Simulation summary

AM05 run on half-Heusler ZrRuTe finished: calculated VBM–CBM gap = 0.91 eV
HISS run on NbMo2 [P4/nmm, #129] finished: calculated VBM–CBM gap = 0.00 eV